PBEsol ΔSCF on r2SCAN+rVV10 geometries predicts that a surface Ti atom (bonded to 6 N; 2.2 Å below the surface's top heavy atom; one of 13 alike) of bare TiN(100) (remark: its lab check passed, but had no case like this; its calibration, in a metal, may not carry over) has a Ti 2p3/2 binding energy (referenced to the Fermi level, calibrated to one measured line) of 454.61 eV.